Formula; Case; Method; Vacuum work function [eV]
GeNb2O2; 2D sheet; SCAN; 5.27